DFT results

| compound | space group | system | functional | energy gap at the PBEsol+U+V level [eV] |
|---|---|---|---|---|
| CaRhF5 | C2/c | element: Rh | PBEsol+U+V (U and V by linear response) | 3.61 |